When MoBr₄ adsorbed on the silicon-terminated (112) face of tetragonal MoSi₂ already covered with 5.6 iodine atoms per square nanometer (1.24 nm² cell) is calculated with rev-vdW-DF2 (remark: the surface itself rearranges; the layer rearranges into a higher form than its reference, and a lower one may exist; the search may have missed a lower arrangement of the layer), the shortest Mo–Si bond length between adsorbate and surface is 2.44 angstrom, the shortest adsorbate-surface Mo-Mo bond length is 3.31 angstrom, the shortest Br–Si bond length between adsorbate and surface is 2.46 angstrom and the maximum Mo–Br bond distance in the adsorbate is 2.65 angstrom.